MoI4(a) → MoI3(a) + I(a) on Si-terminated t-MoSi2(112) predosed to a coverage of 7.3 H atoms/nm², supercell area of 1.24 nm² by RPBE//rev-vdW-DF2 (remark: the surface itself rearranges; the layer rearranges into a higher form than its reference, and a lower one may exist; it may split as it lands) → forward barrier Ea,fwd, referenced to the adsorbed reactant 0.17 eV
substitutional F at the O site in a-InGaZnO with In:Ga:Zn = 1:3:2, site-averaged by HSE06 (remark: a learned potential made the glass; not checked against measurements) → Fermi level, counted upwards from the conduction band minimum, at which the ion takes two electrons and parts into a neutral O vacancy and a distant ion (charge +1) 0.22 eV
AlN (P63mc), Ni on Al's site at the threading mixed (a+c) dislocation, Burgers vector 1/3⟨11-23⟩, line along [0001], glide plane (1-100), lowest core structure found, one defect per 10.0 Å of line by dielectric-dependent r2SCAN hybrid on r2SCAN geometries (remark: the same calculation in r2SCAN missed its lab check in Si; may not be converged with the cell's size) → defect–dislocation binding energy for q = -1, positive for attraction 1.55 eV
the gas-phase protolysis Ta(CH3)3Cl2 + CH3OH → Ta(CH3O)(CH3)2Cl2 + CH4 by CCSD(T)//ωB97X-D3(BJ) (remark: the same calculation in ωB97M-V missed its lab check on activation energies; its basis overbinds saddles with such heavy atoms, so the barrier is probably too low) → activation enthalpy at 298 K relative to the separated reactants on the singlet surface 20.9 kJ/mol
Cl-covered Co(0001) at a coverage of 9.5 Cl atoms/nm², starting from the clean surface, removal of one surface atom as CoCl3(g), 0.63 nm² supercell by rev-vdW-DF2//r2SCAN+rVV10 (remark: not checked against measurements; an upper bound; its electronic state is in doubt) → E_rem, lowest value among the sites found, any ligands sourced from the surface 4.11 eV
SiOCH(CH3)2 adsorbed on Si/Ti-terminated Ti5Si3(0001) by optB88-vdW//rev-vdW-DF2 (remark: the same calculation in rev-vdW-DF2 missed its lab check; the program warned about an electronic state) → ΔEf [CH4(g)/H2O(g)/SiH4(g)/H2(g) reference] 0.11 eV
Ru (P6_3/mmc), Ti_Ru-B_i pair, 96-atom host supercell by PBEsol on rescaled r2SCAN geometries (remark: not checked against measurements; only an order of magnitude, with no vibrational entropy) → base-10 logarithm of the mass-action constant for pair formation at 100 °C (dilute solution, concentrations per host atom) 3.3, base-10 logarithm of the mass-action constant for pair formation at 400 °C (dilute solution, concentrations per host atom) 2.4
Ta2N (P-3m1), isolated [2-1-10] wire in vacuum, 1.15 nm in diameter,, wire stoichiometry Ta16N8, 24 atoms in the 1D unit cell, temperature 300 K, axial current flow by RPBE on rescaled r2SCAN geometries (remark: not checked against measurements) → ballistic Landauer conductance at μ − EF = -0.2 eV 5.47 G₀, ballistic Landauer conductance at μ − EF = -0.1 eV 5.95 G₀, ballistic Landauer conductance at μ − EF = +0.1 eV 5.55 G₀, ballistic Landauer conductance at μ − EF = +0.2 eV 6.85 G₀
low-cristobalite SiO2(101) with 4.9 F per nm², ligand transfer F* + CH3COOH → CH3COO* + HF, which hands CH3COO to a top Si atom (originally bonded to 3 O and 1 F), 1.63 nm² supercell by rev-vdW-DF2//r2SCAN+rVV10 (remark: r2SCAN+rVV10 missed its lab check on barriers) → activation barrier relative to the adsorbed state 0.93 eV, transition state energy with respect to the separated reactants 0.51 eV, energy barrier of the back reaction from the adsorbed products 0.48 eV, overall activation energy with desorption included, taken as the largest climb from any state to a later one 0.93 eV
bare (110)-oriented tungsten surface, surface W atom (bonded to 10 W, and to O and Cu of the adsorbate; level with the adsorbate-free surface's top heavy atom) beside the adsorbed product of the step Cu(acac)2 → Cu(acac)* + acac*, surface coverage 0.88 nm⁻² by r2SCAN+rVV10 (remark: the product may have lower forms) → smallest bonded W–W distance 2.66 Å, longest W–W bond length 3.29 Å, substrate–adsorbate bond distance d(W–O) 2.14 Å, substrate–adsorbate bond distance d(W–Cu) 2.53 Å
Cu(Me-amd) adsorbed on Al-terminated θ-CuAl2(001) precovered with 2.7 CH3CH(CH2)CH3 per nm², 1.46 nm² cell, Me-amd: N,N'-dimethylacetamidinate by optB88-vdW//rev-vdW-DF2 (remark: the same calculation in rev-vdW-DF2 missed its lab check on clean surfaces; the surface itself rearranges; the search may have missed a lower arrangement of the layer) → adsorption energy E_ads (negative = bound) -4.60 eV
ZnO, defect pair of fluorine incorporated on the oxygen sublattice and hydrogen in an interstitial position, net magnetization 1 μB (q = +1), 0 μB (q = 0) by HISS (remark: one charge is never the lowest (negative U); the pair isn't bound at some charges) → offset ΔQ of the potential energy curve minima for charge states +1 and 0 5.14 amu^½ Å, maximum displacement of any atom between the q = +1 and q = 0 geometries 1.02 Å
substrate-free Hf0.5Zr0.5O2 film 5 cation layers thick, cut parallel to the (001) plane of the tetragonal P42/nmc crystal, hkl relative to a 3.6 Å × 3.6 Å × 5.2 Å cell, alternating Hf and Zr cation planes, unpassivated by HSE06 on r2SCAN+rVV10 geometries (remark: not checked against measurements; it may have no barrier to the lower form; only metastable) → E_surf (mean of both faces) 1.29 J/m^2, relative energy with the bulk monoclinic (P21/c) phase set to zero 537.6 meV per cation, absolute value of the vacuum-level discontinuity across the film 0.01 eV
Si, defect pair of a substitutional gallium dopant and nickel in an interstitial position, charge 0, spin 1/2, about Cs symmetry, nucleus: Si with 4 Si at 2.34 to 2.36 Å, 4.51 Å from the atom with the most spin, mean of 2 alike by HSE06 (remark: the isotropic part lacks core polarization) → isotropic hyperfine constant a(²⁹Si) -16.0 MHz, ²⁹Si anisotropic hyperfine parameter b (with A∥ = a + 2b) -3.11 MHz
(Be, Sb) co-doped anatase TiO2 (1 Be_Ti + 2 Sb_Ti in 16 f.u.), most stable configuration found, fully relaxed cell, P1 symmetry by r2SCAN+rVV10 (remark: not checked against measurements) → ECN of Ti 5.8, Δr_max(Ti) from the ideal site 0.14 Å, mean bond distance around Be 1.566 Å, shortest Be bond length 1.551 Å, ECN of Be 3, Δr_max(Be) from the ideal site 0.88 Å
a regular Si-Si bond with added F near the interface of SiO2 on relaxed Si0.5Ge0.5(001), 0.7 Å into the Si0.5Ge0.5 from interface 2 by TASK (remark: one site in one model; a metastable level in HSE06; the passivant doesn't stay bonded at the defect; the same calculation in HSE06 missed its lab check) → ε(0/-1) − E_VBM, Si0.5Ge0.5 0.18 eV